First-principles data

The (001) surface of Na4SnS4 [P-421c] (7.0 Å film) was studied in HSE06@PBE, where its E_vac − E_VBM equals 6.65 eV.